Ca5Ga2N4 [Cmce], (001) surface, ending in half a plane of Ca over CaN
functional: DFT (r2SCAN)
displacement of surface calcium atoms away from the middle of the slab: -0.05 Å

tetragonal MgF2(110), terminated by F over Mg2F2
functional: DFT (r2SCAN)
displacement of surface fluorine atoms away from the middle of the slab: 0.02 Å